Calculated properties

PdNi3Ge2Si2 (Pm) (biaxially strained by +1.5% in the (010) plane) was studied in DFT-LDA, where its DOS within ~0.2 eV of E_F equals 0.320 states/eV per atom.
HgPbAsBi (R3m) was studied in DFT-LDA, where its DOS within ~0.2 eV of E_F equals 0.495 states/eV per atom and its mean Fermi velocity ⟨v_F⟩ equals 4.174 10⁵ m/s.
InSc2AlN4 (P-4m2) was studied in HSEsol, where its calculated E_g^dir equals 2.819 eV.
SnGeO2 (Cm) was studied in PBE0@PBE, where its calculated E_gap equals 3.02 eV.
WLi (Pmma) was studied in DFT-LDA, where its volume equals 15.0 Å³ per atom.
SrHgBi (P63/mmc) was studied in GGA-PBEsol, where its DOS within ~0.2 eV of E_F equals 0.470 states/eV per atom.
Li2CuAs (Fm-3m) (lattice parameters set to Li2NaAs values) was studied in PW91, where its DOS within ~0.2 eV of E_F equals 0.354 states/eV per atom and its mean Fermi velocity ⟨v_F⟩ equals 4.946 10⁵ m/s.
tetragonal SiS2 (biaxially strained by +0.75% in the (001) plane) was studied in PBE+D3(BJ), where its strain energy equals 0.174 meV/atom and its average in-plane stress (tensile positive) equals 0.177 GPa.
Mg2TiGeO6 (R3) was studied in GLLB-SC, where its calculated E_g^dir equals 5.697 eV.
HfTa2C3 (C2/m) (+1.5% uniaxial strain along [010]) was studied in GGA-PBE, where its DOS within ~0.4 eV of E_F equals 0.284 states/eV per atom, its strain energy equals 3.755 meV/atom and its uniaxial stress (tension positive) equals 6.988 GPa.
As2Te2S (R3m) was studied in DFT-LDA (remark: without LO-TO splitting), where its highest optical phonon frequency at Γ equals 233 cm^-1.
Within r2SCAN meta-GGA, TiNb3O8 (Immm) (-3% biaxial strain in the (001) plane) is found to have a DOS within ~0.4 eV of E_F of 0.267 states/eV per atom, a strain energy of 42.39 meV/atom and an average in-plane stress (tensile positive) of -20.89 GPa.
Within GGA-PBEsol, Pd2GeSi (P2_1/m) is found to have a minimum distance from Ge to its nearest neighbors of 2.500 Å and a maximum first-shell Ge–neighbour separation r_max of 2.860 Å.
Within GGA-PBEsol, Li3PS2Se2 (Fmm2) (-4.5% uniaxial strain along [001]) is found to have a hole effective mass m_h* harmonically averaged over directions of 1.125 mₑ.
Within GGA-PBE, SnGeSi4N8 (Pm) (biaxially strained by +3% in the (001) plane) is found to have a cell parameter a of 8.184 Å, a lattice parameter b of 3.130 Å, a length of lattice vector c of 7.844 Å, a mass per unit volume of 3.995 g cm⁻³, a ⟨d_NN⟩ of 1.788 Å and a minimum distance from Si to its nearest neighbors of 1.728 Å.
Within GGA-PBE, AuCuCd2Pb2 (F222) (+1.5% uniaxial strain parallel to [001]) (remark: doubtful) is found to have a mean strain normal to the load axis of -0.422 %.